{"compound": "amorphous InGaZnO4 (cooled at 270 K/ps)", "system": "Ga atom (neighbours O at 1.82, 1.83, 1.87 and 1.89 Å; nearest metal In at 3.01 Å; 2.6 Å from the defect) at interstitial H (charge +1; as a hydroxyl; nearest metals Zn at 2.4 Å, Zn at 2.5 Å, Zn at 2.6 Å, Ga at 2.6 Å and In at 2.6 Å)", "method": "LAK ΔSCF on r2SCAN geometries", "remark": "not checked against measurements; a learned potential made the glass; without the cell's charged background, about 0.2 eV higher per unit of positive charge", "core-level Ga 2p binding-energy shift (relative to its element's mean in the defect-free film) [eV]": -0.08}